1. ScCuB4 in Cmmm: DFT (PBE) shear modulus μ 104 GPa, E-modulus 265 GPa